Computed values

Sr2AgO2Br (R-3m) | WC (remark: doubtful: it includes the strain energy of another functional's geometry) | formation energy -2.2 eV per atom
BaCuIn (P-6m2) | DFT-LDA | formation energy -0.2 eV per atom
TaNbV2C3 (R3m) | r2SCAN meta-GGA | formation energy -0.6 eV per atom
SrIrAs (P6_3/mmc) | r2SCAN meta-GGA | formation energy -0.8 eV per atom
Rb2PbI4 (C2/m) | r2SCAN meta-GGA | formation energy -1.5 eV per atom
Al2SSe2 (Cc) | DFT-LDA | formation energy -1.0 eV per atom
ScZn2 (P-62m) | HSE06 hybrid DFT | formation energy -0.4 eV per atom
V2IrCu (P4/mmm) | DFT-LDA | formation energy -0.1 eV per atom
Pb2ZnS3 (Immm) | DFT (PBEsol) | formation energy -0.5 eV per atom
MgZnTe2 (R3m) | MACE-MPA-0 (machine-learned potential) | formation energy -0.7 eV per atom
Ta2VB4 (Immm) | SOGGA | formation energy -0.8 eV per atom
Ta3VW2C3 (P3m1) | TM | formation energy -0.4 eV per atom
CaLaPt4 (F-43m) | HSE06 hybrid DFT (remark: doubtful: it includes the strain energy of another functional's geometry) | formation energy -1.1 eV per atom
NaInSe2 (P-6m2) | r2SCAN meta-GGA | formation energy -0.6 eV per atom
Tl3Ga3SSe5 (Cm) | r2SCAN+D3(BJ) | formation energy -0.5 eV per atom
NaBC (P-6m2) | DFT (PBEsol) | formation energy 0.0 eV per atom
BaMg6Al2 (P4/mmm) | HSE06 hybrid DFT (remark: doubtful: it includes the strain energy of another functional's geometry) | formation energy -0.1 eV per atom
Rb2SeI6 (Fm-3m) | DFT-LDA (remark: doubtful: it includes the strain energy of another functional's geometry) | formation energy -1.0 eV per atom
In2GaAl2N5 (R3m) | DFT-LDA (remark: doubtful: it includes the strain energy of another functional's geometry) | formation energy -0.8 eV per atom
full-Heusler MnRh2Si | DFT (PBEsol) | formation energy -0.6 eV per atom
MgCdMo2N4 (P-3m1) | PET-OMat-S (machine-learned potential) | formation energy -0.5 eV per atom
Ba2Mg2As2O (P6_3/mmc) | r2SCAN meta-GGA | formation energy -1.7 eV per atom
Ga5As4Sb (R3m) | vdW-DF3-opt2 (remark: doubtful: it includes the strain energy of another functional's geometry) | formation energy -0.3 eV per atom
MgSc2Zn (Fm-3m) | TPSS | formation energy -0.2 eV per atom